Simulation summary

formula; case; functional; remark; ¹⁷O quadrupolar coupling constant C_Q [MHz]
amorphous InGaZnO4; "O atom (bonded to 1 In, 1 Ga and 1 Zn; 3.44 Å from the defect) at an O vacancy (charge +2; the missing O was bonded to 2 In and 2 Zn; nearest metals Zn at 2.2 Å, In at 2.3 Å, In at 2.4 Å, Zn at 2.5 Å and Zn at 3.4 Å)"; HSE06 on r2SCAN geometries; "such values missed their lab check; a learned potential made the glass"; 5.76